Simulation summary

rhombohedral Sn₂TeSe (No. 160), Mössbauer signal from 119Sn nuclei
functional: r²SCAN+rVV10
average Mössbauer isomer shift (IS) referenced to CaSnO₃ or SnO₂: 3.43 mm/s

monoclinic KSrTaS₄ (No. 11)
functional: r²SCAN+rVV10
effective mass of holes in the b direction: 0.54 m₀
m*h (∥ [10−1]): 2.8 m₀
effective mass of holes in a direction inclined at 13° to [101]: 9.8 m₀

SrMgZnGa2 (I-4m2)
functional: r²SCAN
real permittivity ε′ at 633 nm: 6.8
absorptive part ε2 of the complex permittivity for 633 nm light: 20

orthorhombic Gd₃VO₇ (No. 20)
functional: r²SCAN
number of 5d electrons per gadolinium atom in filled states: 1.2
normalized first moment of the occupied Gd 5d projected density of states about the VBM: -2.46 eV
number of 4f electrons per gadolinium atom in filled states: 7.1
normalized first moment of the occupied Gd 4f projected density of states about the VBM: -2.12 eV
number of 3d electrons per vanadium atom in filled states: 2.8
normalized first moment of the occupied V 3d projected density of states about the VBM: -3.79 eV

triclinic lithium praseodymium tungstate (No. 2)
functional: r²SCAN
W–O nearest-neighbor distance: 1.75 angstrom
Li–O nearest-neighbor distance: 1.93 angstrom
Pr–O nearest-neighbor distance: 2.44 angstrom

triclinic C₅H₁₂MnN₂O₉ (No. 2)
functional: r²SCAN+U+rVV10
NV (300 K): 1.4e+21 per cm³
spacing between the uppermost valence band and the next one of like spin: 0.02 eV
separation of the valence-band edges of the two spin channels: 0.02 eV

tetragonal La₂SnAs₄ (No. 115)
functional: r²SCAN+rVV10
volume: 26.1 Å³ per atom

cubic Pt₇Sb (No. 225)
functional: r²SCAN
remark: metallic, and in good metals electrons carry most of the heat
κel at room temperature from the Wiedemann–Franz relation: 13 W/m·K
B/G ratio: 7.20
longitudinal wave velocity: 3.82 km s⁻¹
shear wave velocity: 1.31 km s⁻¹
average acoustic velocity: 1.49 km s⁻¹
θ_Debye: 176 K
minimal lattice thermal conductivity (k_min): 0.57 W/m·K

monoclinic CuMg(SO₄)₂ (No. 14)
functional: r²SCAN+U
volume: 11.5 Å³ per atom

type III KGdP₄O₁₂
functional: r²SCAN
theoretical direct band gap: 5.04 eV

rhombohedral KAg₂CrCl₆ (No. 146)
functional: HSE
theoretical band gap: 2.96 eV

trigonal La₂AgIn₃ (No. 156)
functional: r²SCAN
average Bader volume of La: 25.0 Å3
average Bader volume of Ag: 26.6 Å3
average Bader volume of In: 30.2 Å3

monoclinic CaLaY₂Se₄ (No. 10)
functional: r²SCAN+rVV10
volume: 25.2 Å³ per atom

tetragonal Rh₃Ir₂Cu (No. 123)
functional: r²SCAN
plasma energy: 6.79 eV
RMS Fermi velocity: 4.89 ×10⁵ m/s
ρ0 × λ: 5.60 ×10⁻¹⁶ Ω m²
ωp,min: 5.91 eV
largest principal plasma frequency: 7.20 eV
ρλ product along the best axis: 5.07 ×10⁻¹⁶ Ω m²

ScCoAl (Pnma)
functional: r²SCAN
plasma energy: 2.26 eV
RMS Fermi velocity: 2.07 ×10⁵ m/s
ρ0 × λ: 21.6 ×10⁻¹⁶ Ω m²
ωp,min: 2.07 eV
largest principal plasma frequency: 2.56 eV
ρλ product along the best axis: 17.5 ×10⁻¹⁶ Ω m²

monoclinic Ba₃TiNb₄O₁₅ (No. 7)
functional: r²SCAN
ΔEf: -3.17 eV/atom

monoclinic Sc₂GaSn (No. 11)
functional: r²SCAN
Sc-3d N(EF) per eV per Sc atom: 1.02
Ga-4s N(EF) per eV per Ga atom: 0.009
Ga-4p N(EF) per eV per Ga atom: 0.29
Sn-5s N(EF) per eV per Sn atom: 0.008
Sn-5p N(EF) per eV per Sn atom: 0.22

Ti6Al7 (R-3m)
functional: r²SCAN
average Ti Bader charge: 0.75 e
average Al Bader charge: -0.64 e

orthorhombic Na₂YbMoO₄(PO₄) (No. 73)
functional: r²SCAN
ΔEf: -2.61 eV/atom

CuSeO4 (Pnma)
functional: r²SCAN
bulk modulus B0: 62 GPa

tetragonal Ca₂SnBi₄ (No. 139)
functional: r²SCAN+rVV10
optical reflectivity R at 450 nm: 63 %
optical reflectivity R at 550 nm: 73 %
optical reflectivity R at 633 nm: 77 %
optical reflectivity R at 650 nm: 77 %

TaP4S6Cl5 (P-1)
functional: r²SCAN+rVV10
volume: 24.7 Å³ per atom

WNi6Rh (I4/mmm)
functional: r²SCAN
interband imaginary permittivity ε″ at 0.5 eV: 96
interband imaginary permittivity ε″ at 0.75 eV: 70
interband imaginary permittivity ε″ at 1 eV: 64
interband imaginary permittivity ε″ at 1.25 eV: 54
interband imaginary permittivity ε″ at 1.5 eV: 49
interband imaginary permittivity ε″ at 2 eV: 34

tetragonal CoRh₃Zn₂ (No. 123)
functional: r²SCAN
net spin moment: 0.68 μ_B/atom

hexagonal Ca₂Zn₂GeSi (No. 187)
functional: r²SCAN
interband imaginary permittivity ε″ at 0.5 eV: 1.7
interband imaginary permittivity ε″ at 0.75 eV: 0.07
interband imaginary permittivity ε″ at 1 eV: 0.07
interband imaginary permittivity ε″ at 1.25 eV: 22
interband imaginary permittivity ε″ at 1.5 eV: 27
interband imaginary permittivity ε″ at 2 eV: 27

rhombohedral Tl₂CdMnBr₆ (No. 148)
functional: HSE
theoretical band gap: 3.01 eV

Ba3Ge2As4 (C2/c)
functional: r²SCAN+rVV10
normalized first moment of the occupied As 4s projected density of states about the VBM: -9.88 eV
number of 4p electrons per arsenic atom in filled states: 4.3
normalized first moment of the occupied As 4p projected density of states about the VBM: -1.70 eV

tetragonal MgIn₂Bi (No. 123)
functional: r²SCAN+rVV10
ΔEf: -0.04 eV/atom

monoclinic (C₁₂H₁₀O₄N₂)Cl₂ (No. 5)
functional: r²SCAN+rVV10
electron m* (∥ b): 2.7 m₀
me* (3° from [100]): 22 m₀

cubic La₃Bi₅O₁₂ (No. 217)
functional: r²SCAN
number of 5d electrons per lanthanum atom in filled states: 1.1
normalized first moment of the occupied La 5d projected density of states about the VBM: -2.35 eV
number of 4f electrons per lanthanum atom in filled states: 0.2
normalized first moment of the occupied La 4f projected density of states about the VBM: -1.44 eV
number of 6s electrons per bismuth atom in filled states: 1.6
normalized first moment of the occupied Bi 6s projected density of states about the VBM: -8.01 eV

monoclinic Bi₄V₂O₁₁ (No. 8)
functional: r²SCAN shifted to the HSE06 gap
n∞: 2.32
optical permittivity ε_opt: 5.40
refractive index at 589 nm: 2.42
zero-frequency electronic birefringence Δn(0): 0.033
birefringence Δn at 589 nm: 0.037
Abbe no.: 19
experiment: Bi2VO5.5 (alloy): refractive index 2.4 (film, at 532 nm)

tetragonal Cs₃AmF₈ (No. 139)
functional: r²SCAN
effective mass of holes in the a–b plane: 34 m₀
hole effective mass along the c axis: 8.0 m₀